At the rev-vdW-DF2 level, the band of the O-H stretch of hydrogen-bonded OH bonded to two Sr and Ti (4 modes per cell) on hydroxylated tetragonal SrTiO3(001), SrO-ended, with 3.3 OH that bridge two Sr and 3.3 lattice OH per nm² (cell area 1.2 nm²) (remark: the real surface's full reconstruction is left out) shows a d_avg of the bonds involved in the stretching mode of 1.024 Å.
At the HSE06 on r2SCAN+rVV10 geometries level, In-doped wurtzite GaN with In on 33.3% of cation sites (zero stress, single Ga32In16N48 SQS, homogeneous polarization switching via the nonpolar h-BN-like phase) shows a computed band gap (at the transition state) of 1.9 eV.
At the r2SCAN+rVV10 level, the band of the bend of OH bonded to Hf and Si (mixed with the wag of NH2 bonded to Hf and N; 2 modes per cell) at the reacting site after the step O-HfCl3* + N2H4 → O-HfCl2(NHNH2)* + HCl (earlier: HfCl4 binds at O-H and loses Cl as HCl) on α-cristobalite SiO2(101) with 4.9 single silanols per nm² (1.6 nm² cell) (remark: not checked against measurements; the product may have lower forms) shows an IR band intensity per simulation cell (electric field along the surface normal) of 390 km/mol.
At the r2SCAN+rVV10 level, 25% Zr-substituted polar orthorhombic HfO2 (Pca21) with layer-by-layer dopant filling of adjacent cation planes normal to b (fully relaxed Hf24Zr8O64 supercell, single-domain, x_1 along the long axis and x_3 along P, with P referenced to fluorite) (remark: not checked against measurements) shows a stiffness matrix element C44 of 96 GPa, a stiffness matrix element C55 of 98 GPa and a stiffness matrix element C66 of 139 GPa.
According to r2SCAN + defect scattering theory, interstitial Al (Al_i) in orthorhombic ZrAl (Cmcm) (remark: not checked against measurements; another form has nearly the same energy) has a Δρ0,avg/c in the dilute limit of 27.6 μΩ cm per at.%, a dρ_0,a/dc (c → 0) of 14.1 μΩ cm per at.%, a dilute-limit defect resistivity per at.% for current along b of 36.7 μΩ cm per at.% and a c-axis residual resistivity per atomic percent in the dilute limit of 32.1 μΩ cm per at.%.
At the ωB97M-V/SMD//B3LYP-D4 with no outer waters level, aqueous [Rh(OH)4(H2O)2]⁻ (octahedral, singlet) shows a smallest Rh–O(hydroxide) Wiberg bond index (WBI) of 0.41, a greatest Wiberg bond index from Rh to a hydroxido ligand of 0.53 and a Wiberg bond order between Rh and coordinated water of 0.23.
At the DD-PBE0 level, one N atom replacing one O atom in amorphous In-Ga-Zn oxide (In:Ga:Zn atomic ratio 4:2:3) (parent site O, CN = 3: Ga (1.83 Å), Zn (2.03 Å), In (2.18 Å)) (remark: a learned potential made the glass; not checked against measurements, and a related check on crystals missed; one site in one model) shows an energy change on filling the oxygen vacancy from ½N2 (charge 0 before and -1 after, Fermi level at the conduction band edge, negative if favourable) of -0.21 eV and an energy change on filling the oxygen vacancy from ½N2 (charge +2 before and -1 after, Fermi level at the conduction band edge, negative if favourable) of -0.91 eV.
At the r2SCAN+rVV10 level, bis(ethylcyclopentadienyl)ruthenium adsorbed on a full inhibitor layer of (dimethylamino)trimethylsilane (bound by SiMe3(NMe2) → SiC4H12N* + CH3*; 0.9 per nm²) on bare amorphous Al2O3 surface (1.11 nm² supercell) (remark: one patch of a glass that a learned potential made) shows a minimum H(molecule)–Al(surface) distance of 2.98 Å, a z-position of the precursor Ru relative to the top heavy atom of the undisturbed layer of 0.6 Å and a q_Bader of the adsorbed molecule of -0.02 e.
According to RPBE//rev-vdW-DF2, splitting of chemisorbed Mo(OH)Cl4 into adsorbed MoOCl4 and a hydrogen adatom on Si-terminated MoSi2(112) with the tetragonal structure has a forward activation barrier from the adsorbed reactant of 1.08 eV.
At the r2SCAN level, a Ga vacancy (V_Ga) in monoclinic IGZO (P2/m) (ordered-cation model, N↑ − N↓ equivalent to 1 μB at q = 0 and 0 μB at q = -1) (remark: one charge is never the lowest (negative U); the same atoms are lower as another defect; the spin is unsure; the carrier changes its orbital on the way; such barriers missed their lab check, and real ones can be far lower) shows an Eb,n (classical, CC diagram, q = 0 before capture) of 0.02 eV, a non-radiative electron-capture barrier by Marcus theory, starting from charge state 0 of 0.00 eV and a hole capture barrier from Marcus theory (initial charge state -1) of 0.01 eV.
At the ωB97M-V/C-PCM//B3LYP-D4 level, the aqueous cleavage of the P-O bond of [P(O)(OH)2-OP(O)2(OH)]⁻ by water (3 further explicit waters, in pure water, direct path with no adduct) (remark: this method missed its lab check) shows a free energy of activation ΔG_act (25 °C, max. rise from reactants or any prior minimum) of 130.4 kJ mol⁻¹ and a common logarithm of the transition-state theory (TST) rate per bond per second in pure water at 25 °C of -10.1.
At the RPBE on rescaled r2SCAN geometries level, a substrate-free layer, 0.67 nm thick, parallel to the (110) plane of cubic tungsten (Im-3m) (thickness: 3 atomic layers, top-side adsorbate: ordered N at 7 atoms/nm², temperature: 300 K, transport direction: [001]) (remark: not checked against measurements) shows a Sharvin conductance per unit width of 8.30 G₀/nm, a Sharvin conductance per unit area of 0.948 ×10¹⁵ S/m², a ballistic conductance per unit area relative to bulk of 1.05, a conductivity relative to bulk at the same constant relaxation time of 0.693 and a G_bal/G_bal,clean along the same crystal direction of 0.725.
According to a collision-limit estimate on r2SCAN-D4//PBE0-D3(BJ), the gas-phase reaction Co(MeCp)(CO)2 → Co(CO)2 + MeCp (remark: not checked against measurements) has a log₁₀ of the upper-bound high-pressure-limit rate coefficient in s⁻¹ at 200 °C of -20.0, a log₁₀ of the upper-bound high-pressure-limit rate coefficient in s⁻¹ at 300 °C of -13.0 and a log₁₀ of the upper-bound high-pressure-limit rate coefficient in s⁻¹ at 400 °C of -8.2.
At the PBEsol level, tetragonal Pd5GaP (P4/mmm) (after r2SCAN structural relaxation) (remark: the lattice has imaginary phonons at 295 K in one or more functionals) shows a (ρ₀λ)_a, constant mean free path of 44.9 ×10⁻¹⁶ Ω m², a product of bulk resistivity and electron mean free path for current along c, with constant mean free path of 28.6 ×10⁻¹⁶ Ω m² and a resistivity scaling figure of merit ρλ (constant-λ approximation, from orientation-averaged σ) of 37.7 ×10⁻¹⁶ Ω m².
At the LAK on r2SCAN geometries level, an O vacancy holding one H (charge 0; as H on metal; the missing O was bonded to 1 In, 1 Ga and 2 Zn; nearest metals Zn at 1.9 Å, Ga at 2.0 Å, In at 2.1 Å, Zn at 2.3 Å and Zn at 3.4 Å) in amorphous InGaZnO_x (In/Ga/Zn molar ratio 1/1/2) (remark: not checked against measurements; a learned potential made the glass; it may ionize in a larger cell; this form is never the stable one in HSE06) shows an overall ESR hyperfine broadening from In, Ga and H nuclei (standard deviation σ) of 235.8 mT, an overall ESR hyperfine broadening from In, Ga and H nuclei (standard deviation σ, single dominant nucleus excluded) of 12.5 mT and an unpaired-spin participation ratio relative to the cell size (about 160 atoms) of 0.065.
At the LDA level, tetragonal (P42/nmc) ZrO2 with Al on 6.25% of the cation sites and compensating vacancies on 1.56% of the O sites (clamped to the polar phase's (111) plane at -3% biaxial strain, in its own lowest orientation, one quasi-random Zr30Al2O63 cell) (remark: not checked against measurements) shows an ε∞ (mean) of 5.39.